First-principles data

Q: What does HISS+SOC give for the (11-20) surface of Cd2HgO3 (R-3m) (3.4 Å film)?
A: The E_vac − E_VBM is 6.74 eV.

Q: What does DFT-PBEsol give for a (100) slab of CaInO2Cl (C2/m) (10.8 Å thick layer)?
A: The E_vac − E_VBM is 6.45 eV.

Q: What does DFT (r2SCAN) give for a (010) slab of SnGe5 (P21/m) (d_slab = 8.2 Å, hydrogen termination)?
A: The E_vac − E_VBM is 4.56 eV.

Q: What does hybrid DFT (HSE06) give for Bi_Sn in a sheet of HfSn2S6 (site fraction 1/8)?
A: The E_vac − E_VBM is 7.06 eV.

Task: estimate the HISS result for a (100) slab of Hg3Zn2Te5 (I-4m2) (8.9 Å thick layer).
Answer: E_vac − E_VBM 5.64 eV

Task: estimate the DFT-PBEsol result for a (10-10) slab of Ba3Se2Po (P-3m1) (12.3 Å thick layer).
Answer: E_vac − E_VBM 3.82 eV

Q: What does DFT (r2SCAN) give for a (010) slab of LiCdInSe3 (Cm) (4.2 Å thick layer)?
A: The E_vac − E_VBM is 6.28 eV.

Task: estimate the DFT-PBEsol result for a (100) slab of Na2LiPSe4 (I-4) (7.1 Å thick layer).
Answer: E_vac − E_VBM 5.79 eV

Task: estimate the BEEF-vdW result for a (11-20) slab of magnesium nitride (Mg3N2) (R-3c) (10.8 Å thick layer).
Answer: E_vac − E_VBM 3.20 eV

Task: estimate the hybrid DFT (HSE06) result for a (001) slab of Sr2NbN3 (C2/c) (18.7 Å thick layer).
Answer: E_vac − E_VBM 4.58 eV

Q: What does DFT-PBEsol give for a sheet of MgCd2Cl6?
A: The E_vac − E_VBM is 7.89 eV.

Task: estimate the r2SCAN+D3(BJ) result for a sheet of SbAsTe3 (C2/m) (2 layers).
Answer: E_vac − E_VBM 4.78 eV

Q: What does LDA+U give for a two-dimensional crystal of plutonium triiodide (PuI3) (Cmcm) (1-layer slab)?
A: The E_vac − E_VBM is 6.19 eV.

Task: estimate the DFT (r2SCAN) result for a (11-20) slab of PbRuTeO6 (P312) (7.9 Å thick layer).
Answer: E_vac − E_VBM 5.97 eV

Task: estimate the hybrid DFT (HSE06) result for a neutral Mo vacancy in a sheet of WMoS4 (24-atom cell).
Answer: E_vac − E_VBM 6.21 eV

Task: estimate the DFT (r2SCAN) result for a (100) slab of InGa2As2Sb (I-4m2) (6.3 Å thick layer).
Answer: E_vac − E_VBM 4.86 eV

Q: What does DFT (r2SCAN) give for a (100) slab of β-lead dioxide (7.5 Å thick layer)?
A: The E_vac − E_VBM is 7.84 eV.

Q: What does DFT (r2SCAN) give for the (100) surface of Ca2CdSb2 (Pnma) (10.7 Å film)?
A: The E_vac − E_VBM is 3.26 eV.

Q: What does DFT (r2SCAN) give for a (010) slab of strontium iodide (SrI2) (Pbca) (22.7 Å thick layer)?
A: The E_vac − E_VBM is 6.78 eV.

Task: estimate the DFT-PBEsol result for a (010) slab of InGaS2Se (Cm) (3.8 Å thick layer).
Answer: E_vac − E_VBM 5.95 eV

Q: What does DFT (LDA) give for a (11-20) slab of Mg2Zn3Se2Te3 (R3m) (6.4 Å thick layer)?
A: The E_vac − E_VBM is 5.63 eV.

Q: What does HSEsol+SOC give for a (110) slab of CaY2Se4 (Imma) (14.5 Å thick layer)?
A: The E_vac − E_VBM is 5.69 eV.

Task: estimate the DFT (r2SCAN) result for the (110) surface of SrSbS2I (P21/m) (4.2 Å film).
Answer: E_vac − E_VBM 6.14 eV

Q: What does DFT-PBEsol give for a thin (010)-oriented layer of BeZnS2 (thickness ≈ 12 Å, indexed as {10-10} in the underlying hexagonal cell, Se substituted for the outermost S)?
A: The E_vac − E_VBM is 5.63 eV.

Task: estimate the r2SCAN+rVV10 result for the (10-10) surface of CsK2At3 (P-3m1) (18.1 Å film).
Answer: E_vac − E_VBM 4.52 eV

Task: estimate the DFT-PBEsol result for a (100) slab of Cs4Cl3Br (I4/mmm) (7.0 Å thick layer).
Answer: E_vac − E_VBM 5.56 eV

Task: estimate the GAM result for a (100) slab of Cd5Se4Te (I-4) (4.9 Å thick layer).
Answer: E_vac − E_VBM 5.41 eV

Q: What does DFT-PBEsol give for a (100) slab of La2OSe2 (Cmc21) (4.2 Å thick layer)?
A: The E_vac − E_VBM is 5.79 eV.

Task: estimate the HISS result for a (110) slab of elpasolite cesium sodium iron chloride (10.9 Å thick layer).
Answer: E_vac − E_VBM 8.02 eV

Task: estimate the hybrid DFT (HSE06) result for a (010) slab of In4AlP2As3 (Cm) (6.3 Å thick layer).
Answer: E_vac − E_VBM 5.57 eV

Q: What does DFT (r2SCAN) give for a (11-20) slab of delafossite ScAgO2 (8.0 Å thick layer)?
A: The E_vac − E_VBM is 4.86 eV.

Q: What does hybrid DFT (HSE06) give for the (010) surface of Cd5SSe2Te2 (Cm) (4.4 Å film)?
A: The E_vac − E_VBM is 6.14 eV.